{"compound": "Sc2MgIr4In", "space_group": "P4/mmm", "method": "r2SCAN", "average Bader charge of Sc [e]": 1.64, "average Bader charge of Mg [e]": 1.62, "average Bader charge of Ir [e]": -1.41, "average Bader charge of In [e]": 0.74}
{"compound": "NiCoCrO4", "space_group": "P41", "method": "r²SCAN+U", "magnetic moment at the Ni site [μ_B]": -1.64, "magnetic moment at the Co site [μ_B]": 0.04, "magnetic moment at the Cr site [μ_B]": 2.41}
{"compound": "TlBi2MnO6", "space_group": "P1", "method": "r²SCAN+U", "m_e* at 2° from a [m_0]": 0.74, "conduction-band effective mass at 12° from the c axis [m_0]": 1.6, "electron effective mass m* along a direction tilted 12° from the reciprocal axis b* [m_0]": 11}
{"compound": "YCuGeSe₃", "space_group": "Cmcm, orthorhombic", "method": "r²SCAN+SOC", "valence-band spin-splitting energy [meV]": 0.00, "valence-band spin-splitting coefficient α [eV Å]": 0.00, "conduction band spin-splitting energy [meV]": 0.00, "spin-splitting coefficient α_CB [eV Å]": 0.00}
{"compound": "Na₂MnNpS₄", "space_group": "P2/m, monoclinic", "method": "r²SCAN shifted to the HSE06 gap", "RI at 589 nm (close to the ab-plane normal)": 2.33, "refractive index along the b axis at 589 nm": 2.63, "refractive index at 589 nm for light polarized at 8° to a": 2.82}
{"compound": "C₂H₂ClN₃", "space_group": "Pca2₁, orthorhombic", "method": "r²SCAN+rVV10", "electron effective mass m* [m_0]": 1.80}
{"compound": "Ti₂Co₃Zn", "space_group": "P4/mmm, tetragonal", "method": "r2SCAN", "absorptive part ε_2 of the interband dielectric function averaged from 800 to 2500 nm": 23}
{"compound": "Sc₂Sn₃Bi", "space_group": "I4₁/amd, tetragonal", "method": "r2SCAN", "Sn–Sn nearest-neighbor distance [Å]": 2.94, "minimum tin–bismuth bond distance d_min [Å]": 3.05, "minimum scandium–tin bond distance d_min [Å]": 3.10}
{"compound": "Sc₂RuPt", "space_group": "P4/mmm, tetragonal", "method": "r2SCAN", "average volume per atom [Å^3/atom]": 16.9}
{"compound": "CrNb₂Se₆", "space_group": "P1̄, triclinic", "method": "r²SCAN+rVV10", "elastic stiffness constant C24 [GPa]": 5.1, "elastic stiffness constant C25 [GPa]": 0.1, "elastic stiffness constant C26 [GPa]": 0.2, "elastic stiffness constant C34 [GPa]": 22.4, "elastic stiffness constant C35 [GPa]": 0.9, "elastic stiffness constant C36 [GPa]": 0.8}
{"compound": "C14 Laves phase DyRe₂", "method": "r2SCAN", "spectral width of the indefinite-permittivity range [eV]": 0.00, "absorptive part ε_2 of the interband dielectric function averaged from 800 to 2500 nm": 57}
{"compound": "BaPd₈As₄", "space_group": "I4/m, tetragonal", "method": "r2SCAN", "real relative permittivity (n² − k²) at 633 nm": -6.4, "imaginary relative permittivity (2nk) at 633 nm": 14}